DFT results

Within r2SCAN, an In atom (bonded to 5 O; 3.59 Å from the defect) at interstitial H (charge -1; as a hydroxyl; nearest metals Zn at 2.4 Å, Zn at 2.5 Å, Zn at 2.7 Å, In at 3.2 Å and Ga at 3.3 Å) in low-density amorphous InGaZnO₄ (5.53 g/cm³) (remark: not checked against measurements; a learned potential made the glass; it may ionize in a larger cell; metals trap two of the electrons, and in HSE06 such forms are almost never as stable as charge +1; includes a lasting rearrangement of the glass; without the cell's charged background, about 0.2 eV higher per unit of positive charge; with the core hole its sign may differ) is found to have an In 1s binding energy shift without final-state effects, relative to the In average in the defect-free film of 0.18 eV and an In 1s binding energy shift in the initial-state approximation, relative to the same atom without the defect of -0.03 eV.
Within PBEsol ΔSCF on HSE06 geometries, an O atom (bonded to 1 Si at 1.60 Å and 1 Zr at 2.04 Å with an angle of 103°; 0.9 Å into the amorphous SiO2 from the interface) in a stack of o-Hf₀.₅Zr₀.₅O₂(100) on a-SiO₂ (remark: atoms' shifts narrowly missed their lab check; one small model of the interface; the alloy is an ordered stand-in; includes this model's interface dipole) is found to have an O 1s core-level shift (CLS) from the average BE inside the orthorhombic Hf₀.₅Zr₀.₅O₂ layer of -0.38 eV, an initial-state part of the O 1s shift (relative to the mean line inside the orthorhombic Hf0.5Zr0.5O2) of -1.04 eV and a final-state (screening) part of the O 1s shift (relative to the mean line inside the orthorhombic Hf0.5Zr0.5O2) of 0.66 eV.
Within DD-RSH-CAM, a substitutional arsenic impurity at the oxygen site (As_O) in rutile GeO₂ [P4₂/mnm] is found to have a d_NN(As–Ge) at q = -1 of 2.19 Å and an off-center distance of the As dopant, charge state -1 of 0.63 Å.
the gas-phase reaction AlH2Br → AlH + HBr was studied in CCSD(T)//PBE0-D3(BJ) (remark: not checked against measurements), where its ΔH(298 K) of reaction equals 270.7 kJ mol⁻¹.